First-principles data

| Compound | Symmetry | System | lab value | Functional | Result |
|---|---|---|---|---|---|
| K2BaAs6 | Pa-3 | - | - | HSE | net magnetization 0.0 μB per atom |
| Fe₄Te₅ | P2/c | - | - | r²SCAN | enthalpy of formation -0.1 eV per atom |
| HgGaAlSiAs₄ | I4̄ | - | - | DD-r2SCANH with spin-orbit coupling | offset of the lowest direct gap above the band gap computed with DD-r²SCANH 0.00 eV |
| LiScPtSn | F-43m | temperature: 300, grain: 50 | - | Boltzmann equation in PET-MAD, on a structure that the potential relaxed and DFT didn't | fractional contribution of the wave-like channel to κ_ph at T = 300 K from the BTE using a machine-learning potential (MLP) 5.14 %; fraction of the scattering of heat-carrying phonons arising from four-phonon (4ph) processes at 300 K in a Boltzmann transport calculation with a machine learning interatomic potential (MLIP) 7.4 %; Λ_50 at 300 K (phonon BTE, MLIP) 40.0 nm; a-axis lattice thermal conductivity at 300 K (BTE, machine-learned potential) 3.56 W/(m·K); κ_L along b at 300 K (BTE, MLIP) 3.56 W/(m·K); κ_ph ∥ c (300 K, BTE, ML potential) 3.56 W/(m·K) |
| Hf₄Al₄C₅ | P6̄m2 | - | - | r²SCAN | enthalpy of formation -0.7 eV per atom |
| Rb2PdGe2Cl12 | C2/m | - | - | r2SCAN+rVV10 | net magnetization 0.0 μB per atom |
| Hf2NbAl | Cmcm | (010) surface | - | r²SCAN | work function Φ 4.6 eV |
| HfGeO₄ | I4₁/amd | (310) face | - | r²SCAN | surface energy γ 1.2 J m⁻² |
| Na₄F | R3̄m | - | - | r²SCAN | net magnetization 0.0 μB per atom |
| wolframite-type FeNbO₄ | - | - | - | r2SCAN+U | lowest optical phonon frequency 136 cm-1 |
| KGeTaO5 | Pna21 | - | - | r²SCAN | ρ_calc 5.00 g/cm3; ΔE vs. competing phases -7 meV per atom; atomisation energy per atom 5.88 eV per atom |
| Cr2TiV2O10 | P42nm | - | - | r2SCAN+U | enthalpy of formation -2.5 eV per atom |
| chalcopyrite CdGeAs₂ | - | - | density 5.6 g/cm³ (chalcopyrite, pycnometric) | r²SCAN | ρ_calc 5.50 g/cm3; ΔE vs. competing phases -21 meV per atom; atomisation energy per atom 2.82 eV per atom |
| beta-Na₂S₂ | P6₃/mmc | - | - | r2SCAN+rVV10 | pressure derivative of the average refractive index (dn/dP) 21.51 10⁻³ per GPa; maximum stress-optic coefficient 19.4 per TPa; maximum acousto-optical figure of merit n⁶p²/(ρv³) for longitudinal sound waves 33.52 10⁻¹⁵ s³/kg; highest value of the Brillouin figure n⁷p²/(ρv) 578.5 10⁻⁹ m² s/kg |
| In3MoS2 | P-6m2 | - | - | r2SCAN+rVV10 | ρ_calc 6.26 g/cm3; atomisation energy per atom 3.80 eV per atom; DOS(E_F) 0.267 per eV per atom |
| Ca₂Fe₂O₅ | Pnma | temperature: 300 | - | Boltzmann equation in PET-OMat, on a structure that the potential relaxed and DFT didn't | fractional contribution of the wave-like channel to κ_ph at T = 300 K from the BTE using a machine-learning potential (MLP) 20.71 %; fraction of the scattering of heat-carrying phonons arising from four-phonon (4ph) processes at 300 K in a Boltzmann transport calculation with a machine learning interatomic potential (MLIP) 6.6 %; Λ_50 at 300 K (phonon BTE, MLIP) 20.0 nm; a-axis lattice thermal conductivity at 300 K (BTE, machine-learned potential) 2.98 W/(m·K); κ_L along b at 300 K (BTE, MLIP) 3.92 W/(m·K); κ_ph ∥ c (300 K, BTE, ML potential) 3.43 W/(m·K) |
| LiVS₂ | P6₃/mmc | - | - | r2SCAN+rVV10 | net magnetization 0.0 μB per atom |
| CuSc₂AsS₂ | R3m | - | - | r²SCAN | ρ_calc 4.27 g/cm3; ΔE vs. competing phases 61 meV per atom; atomisation energy per atom 4.97 eV per atom |
| RbPbAt₃ | R3c | (055̄4) face | - | r2SCAN+rVV10 | surface energy γ 0.2 J m⁻² |
| NaLiMo2O2Br2F8 | P-1 | (1-11) surface | - | r2SCAN+rVV10 | surface energy γ 0.2 J m⁻² |
| RuTeSe | Pca21 | - | - | optB86b-vdW | calculated VBM–CBM gap 0.2 eV |
| Cs₂PbGe | R3 | - | - | HSE | calculated VBM–CBM gap 1.5 eV |
| CoNi₂Cu | P4/mmm | - | - | r²SCAN | volume per atom 11 Å3/atom |
| ScIn3Ga6O12N2 | P3m1 | - | - | r²SCAN | ρ_calc 6.23 g/cm3; ΔE vs. competing phases 18 meV per atom; atomisation energy per atom 4.94 eV per atom |
| RbNbO₃ | R3m | - | - | DD-r2SCANH with spin-orbit coupling | calculated VBM–CBM gap 4.7 eV |
| AuInO₂ | R3̄m | - | - | r²SCAN | bulk modulus 140 GPa |
| Mn₃Fe₄Co₈Ga | P4/mmm | - | - | r²SCAN | enthalpy of formation -0.2 eV per atom |
| Ge3TeSe2 | P3m1 | - | - | r2SCAN+rVV10 | volume per atom 24 Å3/atom |
| Zr₃Sn | Pm3̄m | - | - | r²SCAN | resistivity ρ at 300 K 60 μΩ cm |
| MnAl2O4 | P4122 | - | - | Boltzmann equation in r2SCAN+U | off-diagonal share of the phonon thermal conductivity at 300 K in an r2SCAN+U BTE calculation 4.35 %; mean relative phonon linewidth at 300 K (BTE, r2SCAN+U) 1.12 % |
| NiPtSe2Br2 | P-3m1 | (10-14) surface | - | r2SCAN+rVV10 | surface energy γ 0.6 J m⁻² |
| chalcopyrite AgAlSe₂ | - | - | - | r²SCAN | enthalpy of formation -0.7 eV per atom |